Computed values

When GaAlSe3 [Cc, No. 9] (T/K = 600) is calculated with r2SCAN+rVV10, the lattice thermal conductivity along the a axis within a single 100 nm grain is 2.0 W/m-K, the lattice contribution to the thermal conductivity along b within one grain of size 100 nm is 1.6 W/m-K and the intragranular κ_lat along the c axis (grain size 100 nm) is 2.3 W/m-K.
We ran r2SCAN+rVV10 on Cs2Ag2ZrTe4 [C222, No. 21] (T/K = 300) and found that its lattice thermal conductivity along the a axis within a single 100 nm grain is 0.59 W/m-K, its lattice contribution to the thermal conductivity along b within one grain of size 100 nm is 0.42 W/m-K and its intragranular κ_lat along the c axis (grain size 100 nm) is 0.56 W/m-K.
We ran r2SCAN+rVV10 on Sr2MnHfSe5 [Cmc2_1, No. 36] (T/K = 600) and found that its lattice thermal conductivity along the a axis within a single 100 nm grain is 0.89 W/m-K, its lattice contribution to the thermal conductivity along b within one grain of size 100 nm is 0.45 W/m-K and its intragranular κ_lat along the c axis (grain size 100 nm) is 0.39 W/m-K.
When Ca3SnSe4 [P4/mmm, No. 123] (T/K = 300) is calculated with r2SCAN+rVV10, the lattice thermal conductivity along the a axis within a single 100 nm grain is 4.4 W/m-K, the lattice contribution to the thermal conductivity along b within one grain of size 100 nm is 4.4 W/m-K and the intragranular κ_lat along the c axis (grain size 100 nm) is 1.8 W/m-K.
When Na2ReO3 [P6_3/mcm, No. 193] (T/K = 300) is calculated with r2SCAN, the lattice thermal conductivity along the a axis within a single 100 nm grain is 2.4 W/m-K, the lattice contribution to the thermal conductivity along b within one grain of size 100 nm is 2.4 W/m-K and the intragranular κ_lat along the c axis (grain size 100 nm) is 2.0 W/m-K.
We ran r2SCAN on Cu3In3O8 [P2_1/c, No. 14] (T/K = 600) and found that its lattice thermal conductivity along the a axis within a single 100 nm grain is 3.4 W/m-K, its lattice contribution to the thermal conductivity along b within one grain of size 100 nm is 2.7 W/m-K and its intragranular κ_lat along the c axis (grain size 100 nm) is 2.8 W/m-K.
When CdSbS2Cl [Pnma, No. 62] (T/K = 300) is calculated with r2SCAN, the lattice thermal conductivity along the a axis within a single 100 nm grain is 0.54 W/m-K, the lattice contribution to the thermal conductivity along b within one grain of size 100 nm is 1.3 W/m-K and the intragranular κ_lat along the c axis (grain size 100 nm) is 0.59 W/m-K.
We ran r2SCAN+U on TiSnNbO6 [P-31c] (at 300 K) (remark: metallic, and in good metals electrons carry most of the heat; the lattice part leaves out scattering by electrons, so may be too high) and found that its lattice thermal conductivity along the a axis within a single 100 nm grain is 4.2 W/m-K, its lattice contribution to the thermal conductivity along b within one grain of size 100 nm is 4.2 W/m-K and its intragranular κ_lat along the c axis (grain size 100 nm) is 3.0 W/m-K.
We ran r2SCAN+rVV10 on K4BeP2 [R-3m, No. 166] (T/K = 300) and found that its lattice thermal conductivity along the a axis within a single 100 nm grain is 1.4 W/m-K, its lattice contribution to the thermal conductivity along b within one grain of size 100 nm is 1.4 W/m-K and its intragranular κ_lat along the c axis (grain size 100 nm) is 1.2 W/m-K.
We ran r2SCAN+rVV10 on CsNdTe2 [R-3m, No. 166] (T/K = 300) and found that its lattice thermal conductivity along the a axis within a single 100 nm grain is 1.7 W/m-K, its lattice contribution to the thermal conductivity along b within one grain of size 100 nm is 1.7 W/m-K and its intragranular κ_lat along the c axis (grain size 100 nm) is 1.3 W/m-K.
We ran r2SCAN on Ca2ZnN2 [I4/mmm, No. 139] (T/K = 600) and found that its lattice thermal conductivity along the a axis within a single 100 nm grain is 3.9 W/m-K, its lattice contribution to the thermal conductivity along b within one grain of size 100 nm is 3.9 W/m-K and its intragranular κ_lat along the c axis (grain size 100 nm) is 6.0 W/m-K.
We ran r2SCAN on KFeS2 [C2/c, No. 15] (T/K = 300) and found that its lattice thermal conductivity along the a axis within a single 100 nm grain is 0.90 W/m-K, its lattice contribution to the thermal conductivity along b within one grain of size 100 nm is 0.49 W/m-K and its intragranular κ_lat along the c axis (grain size 100 nm) is 2.8 W/m-K.
We ran r2SCAN on Na2ZrSe3 [C2/m, No. 12] (T/K = 300) and found that its lattice thermal conductivity along the a axis within a single 100 nm grain is 1.4 W/m-K, its lattice contribution to the thermal conductivity along b within one grain of size 100 nm is 1.2 W/m-K and its intragranular κ_lat along the c axis (grain size 100 nm) is 0.86 W/m-K.
When Ba2WS5 [I4mm, No. 107] (T/K = 300) is calculated with r2SCAN+rVV10, the lattice thermal conductivity along the a axis within a single 100 nm grain is 0.86 W/m-K, the lattice contribution to the thermal conductivity along b within one grain of size 100 nm is 0.86 W/m-K and the intragranular κ_lat along the c axis (grain size 100 nm) is 0.71 W/m-K.
When RbCrCl3 [C2/c, No. 15] (T/K = 300) is calculated with r2SCAN+U+rVV10, the lattice thermal conductivity along the a axis within a single 100 nm grain is 0.45 W/m-K, the lattice contribution to the thermal conductivity along b within one grain of size 100 nm is 0.40 W/m-K and the intragranular κ_lat along the c axis (grain size 100 nm) is 0.76 W/m-K.
We ran r2SCAN on Zn2SiO5 [Imm2, No. 44] (T/K = 300) and found that its lattice thermal conductivity along the a axis within a single 100 nm grain is 3.7 W/m-K, its lattice contribution to the thermal conductivity along b within one grain of size 100 nm is 3.4 W/m-K and its intragranular κ_lat along the c axis (grain size 100 nm) is 3.8 W/m-K.